Crystal, Symmetry, Case, Theory, Theoretical energy band gap [eV]
trigonal S2 Se4 W3, "P3m1, #156", -, DD-r²SCANH, 1.14
SmAuGe, Cmc21, -, r2SCAN, 0.00
rhombohedral La2 O6 Ru1 Sr1, "R-3, #148", -, PBEsol, 0.22
tetragonal Ca2 Mo1 O5, "I4mm, #107", -, AM05, 3.30
orthorhombic Cd1 O6 Sn3 Zn2, "Cmm2, #35", -, r²SCAN+D3(BJ), 0.00
orthorhombic Cs2 Ni1 Rh2 S4, "Cmme, #67", "-2.4% equibiaxial strain in (001), other strain components zero", HSE06, 0.66
monoclinic Br1 Pd1 Se1, "C2/m, #12", at the lattice parameters of PdSBr, evGW0@r²SCAN, 1.71
Ga6PAs5, C2, -, DD-RSH-CAM, 1.57
C14H4S12, P-1, at 6 GPa, DD-r²SCANH, 1.75
orthorhombic Mg1 Pb1 Se2, "Pmc2_1, #26", at the lattice parameters of PbCdSe2, SCAN0, 3.29
monoclinic Bi1 Pb1 Sb1 Te4, "P2_1/m, #11", -, r²SCANh, 1.00
rhombohedral Mg1 Ni1 O6 Sn2, "R3, #146", "AFM, alternating (0001) planes", HSE06, 3.80